DFT results

Within HSE06+D3, Cl (Pbca) (at 2 gigapascals) is found to have a calculated band gap of 3.78 eV. Pt4In3Tl (Fmmm) was studied in PET-OMAD-S (machine-learned potential) (remark: doubtful: it relaxed to a cell whose proportions differ from the given one's by over 8%), where its mean atomic volume equals 17.8 Å³/atom. Within r²SCAN, MgCoNi3O8 (R-3m) (-3% biaxial strain in the (11-20) plane) is found to have a mean atomic volume of 9.6 Å³/atom. Within GGA-PBEsol, MnS (P63/mmc) (remark: not the ground state) is found to have a density of electronic states g(E) within roughly 0.2 eV on either side of the Fermi level of 0.608 states/eV per atom, a mean Fermi velocity ⟨v_F⟩ of 3.403 10⁵ m/s, a spin polarisation of the electronic states near the Fermi level of -17.13 %, a VRH shear modulus G of 88.90 GPa, a polycrystalline Young's modulus (Hill) of 223.1 GPa and a C11 of 239.3 GPa. tetragonal Mo2B (I4/mcm) was studied in PBEsol+DMFT, where its largest local d moment surviving at long times in the paramagnet equals 0.052 μB, its largest instantaneous d-shell magnetic moment equals 1.735 μB and its QP mass enhancement equals 1.096. alpha-cristobalite-like CO2 was studied in GGA-PBEsol, where its lowest zone-centre optic mode frequency (negative when imaginary) equals 159.3 cm^-1, its direction-averaged optical dielectric constant equals 3.309, its long-wavelength refractive index n_∞ averaged over polarisation directions equals 1.819 and its extraordinary minus ordinary refractive index equals 0.004. As measured, CO2 (solid, Pa-3) has a refractive index of 1.41 (at 589 nm). tetragonal KNbO3 (+3.6% shear, axes [110] and [001]) was studied in vdW-DF2, where its calculated band gap equals 1.96 eV. ordered W1.5Mo0.5Si (Fmm2) was studied in r²SCAN, where its density of electronic states g(E) within roughly 0.2 eV on either side of the Fermi level equals 0.589 states/eV per atom. KVSe2O8 (C2/m) (on the lattice of KVS2O8) was studied in r²SCAN, where its net magnetic moment μ equals 0.17 Bohr magnetons per atom. Within GW (G0W0@r2SCAN), C17H10FN3O2 (P-1) (at 3 gigapascals) is found to have a calculated smallest direct gap of 3.836 eV. Within GGA-PBEsol, InAlZnO4 (R3m) is found to have a crystallographic density D_x of 5.725 g/cm³, a mean NN distance of 1.948 Å, a length of lattice vector a of 3.259 Å, a cell parameter along the c axis of 25.66 Å and an average Al-site bond length (5 nearest neighbors) of 1.882 Å. NaBaTeF (P4/nmm) was studied in PET-MAD-S 1.6+D3(BJ) (machine-learned potential) (remark: without LO-TO splitting), where its maximum zone-center phonon frequency (no LO-TO splitting) equals 294 cm^-1.